Computed values

H2O adsorbed on Ru(0001) precovered with 1.3 dmpd per nm², 1.59 nm² cell, dmpd: 2,4-dimethylpentadienyl; r²SCAN+rVV10//rev-vdW-DF2 (remark: the same calculation in rev-vdW-DF2 missed its lab check on clean surfaces; the clean surface's cell may differ in width); change in adsorption energy relative to the clean surface (positive = weaker binding): 0.10 eV